Computed values

We ran GGA-PBEsol on the (001) surface of Zr2IrP (space group P21/m) (14.1 Å film) and found that its specific surface energy is 2.0 J m⁻².